First-principles data

Q: What does LDA give for hexagonal InAu (P6$_3$/mmc)?
A: The density of states within about 0.2 eV of the Fermi energy is 0.410 states/eV per atom and the average electron speed at the Fermi level is 10.19 10⁵ m/s.

Q: What does r2SCAN+rVV10 give for tetragonal Al$_6$As$_5$Sb (P-4m2) (remark: doubtful)?
A: The electron band mass is 0.30 mₑ.

Q: What does BLYP give for Mg3Al2Se6 (R3)?
A: The formation energy is -1.31 eV/atom.

Task: estimate the r2SCAN+rVV10 result for CdIn2PbO6 (R3).
Answer: electron band mass 0.16 mₑ

Task: estimate the r²SCAN result for Rb2MgCdAs2 (P-4m2).
Answer: mean atomic volume 29.1 Å^3/atom

Q: What does GGA-PBEsol give for trigonal Ni$_3$IrRu$_5$ (P31m)?
A: The formation energy is 0.12 eV/atom.

Task: estimate the GGA-PBEsol result for tetragonal Mg$_2$CaEuBa$_2$ (I4/mmm) (remark: not the ground state; without LO-TO splitting).
Answer: ω$_{max}$(Γ) 165 cm^-1

Task: estimate the HSE06 result for orthorhombic Co$_2$NiFe$_3$ (Cmmm) (remark: doubtful: the cell isn't fully relaxed; without LO-TO splitting).
Answer: ω$_{max}$(Γ) 289 cm^-1

Q: What does r²SCAN give for Ta3W2Ru (P4/mmm)?
A: The density of states within about 0.2 eV of the Fermi energy is 0.468 states/eV per atom, the Drude plasma energy ħω_p averaged over directions is 5.156 eV, the free-carrier plasma energy in the ab plane is 5.375 eV, the Drude plasma frequency for light polarized along c is 4.690 eV, the orientationally averaged ρλ figure of merit is 12.45 10⁻¹⁶ Ω m² and the basal-plane ρλ is 11.65 10⁻¹⁶ Ω m².

Task: estimate the r²SCAN result for TiWZn4 (P4/mmm).
Answer: ρλ product along [001] 40.48 10⁻¹⁶ Ω m²

Q: What does LDA give for TiWTaC3 (Imm2) (remark: doubtful: it includes the strain energy of another functional's geometry)?
A: The formation energy is -0.56 eV/atom.

Q: What does MACE-MPA-0 (machine-learned potential) give for GeSi3 (R-3m)?
A: The lowest ω$_{opt}$(Γ) (< 0 if imaginary) is 68.78 cm^-1.

Q: What does Hartree-Fock give for tetragonal GaAgCd$_2$Te$_4$ (I-42m) (constrained to the Mg$_2$AgGaTe$_4$ lattice)?
A: The calculated band-gap energy is 7.15 eV.

Task: estimate the GGA-PBEsol result for Ca2PbSb2 (Immm) (remark: without LO-TO splitting).
Answer: ω$_{max}$(Γ) 190 cm^-1

Task: estimate the SevenNet-l3i5 (machine-learned potential) result for orthorhombic SnY (Cmcm).
Answer: mean atomic volume 27.8 Å^3/atom

Q: What does r²SCAN give for monoclinic Ru$_3$W$_5$ (Pm)?
A: The average distance from the Ru site to its first coordination shell is 2.846 Å.

Q: What does PET-MAD-S 1.6+D3(BJ) (machine-learned potential) give for hexagonal Al$_3$InTe$_4$ (P6$_3$mc) (remark: without LO-TO splitting)?
A: The ω$_{max}$(Γ) is 439 cm^-1.

Measurements on unstrained YGe (Cmcm) find a band gap of 0 eV (metallic, no gap).
Q: What does rSCAN give for CrB-type YGe (Cmcm) ((001) plane strained biaxially by -1.6%)?
A: The calculated band-gap energy is 0.00 eV.

Task: estimate the AM05 result for trigonal Ga$_2$Ni$_3$Mn (P-3m1).
Answer: total magnetic moment per atom 0.65 Bohr magnetons per atom

Q: What does SevenNet-0 (machine-learned potential) give for monoclinic NbPb$_2$YO$_6$ (C2/m)?
A: The K$_0$ is 128 GPa.

Task: estimate the LAK result for hexagonal NbLiTe$_2$ (P6$_3$/mmc).
Answer: mean atomic volume 24.1 Å^3/atom

Task: estimate the GGA-PBEsol result for Al2S2Te (I41md) (on the lattice of Ga2S2Te).
Answer: calculated band-gap energy 2.58 eV

Task: estimate the GGA-PBEsol result for tetragonal Ru$_2$Sc$_3$Si (P4/mmm).
Answer: elastic constant C$_{33}$ 217.2 GPa, elastic constant C$_{44}$ 69.54 GPa, Drude plasma energy ħω_p averaged over directions 4.909 eV, free-carrier plasma energy in the ab plane 5.498 eV, Drude plasma frequency for light polarized along c 3.443 eV and orientationally averaged ρλ figure of merit 13.37 10⁻¹⁶ Ω m²

Q: What does r2SCAN+D3(BJ) give for epsilon-indium monoselenide (uniaxial strain ε = +1% along [11-20])?
A: The mean atomic volume is 29.7 Å^3/atom.